First-principles data

[r2SCAN] HgTl2PbBr4 (space group C2/m): mean interatomic distance between thallium and its 8 nearest neighbouring atoms = 3.408 Å